PET-OMAD-S (machine-learned potential) run on V3Co (Pm-3n), -1% uniaxial strain along [001] finished: atomic volume = 12 Å³/atom
LDA run on Ru2Ir3Co (Amm2), uniaxial [100] strain of -2% finished: magnetization M = 0.1 μ_B/atom
PBEsol+DMFT run on TiWMoCo (Imm2) finished: largest long-lived d-shell local moment in the paramagnetic state = 0.477 Bohr magnetons, largest instantaneous d-shell moment m_inst = 1.728 Bohr magnetons, quasiparticle mass enhancement = 1.422
PBEsol+SOC run on MoNbSeTe3 (P3m1) finished: electronic density of states near the Fermi level (within about 0.4 eV) = 0.537 states/eV per atom, highest spin magnetic moment among all atomic sites = 0.155 Bohr magnetons, maximum absolute m_orb over all atomic sites = 0.006 Bohr magnetons
WC run on TaTi3 (I4/mmm) finished: atomic volume = 17 Å³/atom
r2SCAN run on LaYSi2O7 (C2), C2 ordered phase, 100% dissimilar pairs finished: atomic volume = 14 Å³/atom
TM run on ThRhAs (F-43m) finished: threshold energy for strong absorption (10 per micrometer) = 1.289 eV, spectral reflectance at 589 nm = 40.26 %, real refractive index (589 nm) = 2.884, k (589 nm) = 2.055, real refractive index (193 nm) = 1.766, k (193 nm) = 2.878
PBEsol run on IrNi5 (P-62m), under an applied pressure of 8 GPa finished: magnetization M = 0.6 μ_B/atom
r²SCAN+D3(BJ) run on SbNO (I212121) finished: hole effective mass (harmonic mean over directions) = 3.449 m0
r2SCAN run on SrAuIn (Pnma), +2.25% (001) biaxial strain finished: d_max from Sr to its first coordination shell = 4.078 Å, relative change in the (001) interplanar spacing = -2.871 %
PBEsol run on Pt4CoNi5 (P4/mmm) finished: lowest zone-centre optic mode frequency (negative when imaginary) = 51.42 cm-1
PBEsol+DMFT run on LaCo3CuC (P6/mmm) finished: largest long-lived d-shell local moment in the paramagnetic state = 0.225 Bohr magnetons, largest instantaneous d-shell moment m_inst = 1.442 Bohr magnetons, quasiparticle mass enhancement = 1.459